| formula | system | theory | remark | initial-state part of the Hf 4f shift (relative to the same atom without the defect) [eV] |
|---|---|---|---|---|
| all-amorphous HfO2-on-Al2O3 stack | Hf atom (bonded to 6 O at 2.04 to 2.24 Å; 2.3 Å from the defect's centre; 3.7 Å into the amorphous HfO2 from the interface) at an O vacancy (charge +1; spin moment 1 μB; 4.1 Å into the amorphous HfO2 from the interface) in a stack | PBEsol ΔSCF on HSE06 geometries | atoms' shifts narrowly missed their lab check; one small model of the interface; includes a wider rearrangement of the stack; the frozen core made Hf's shifts 21% too large in test molecules | 0.14 |
| layer of (001)-oriented m-HfO2 with an amorphous SiO2 underlayer | Hf atom (bonded to 6 O at 1.90 to 2.64 Å; 2.5 Å from the defect's centre; 0.8 Å into the monoclinic HfO2 from the interface) at an O vacancy (charge +1; spin moment 1 μB; 2.6 Å into the monoclinic HfO2 from the interface) in a stack | PBEsol ΔSCF on HSE06 geometries | atoms' shifts narrowly missed their lab check; one small model of the interface; the frozen core made Hf's shifts 21% too large in test molecules | 0.29 |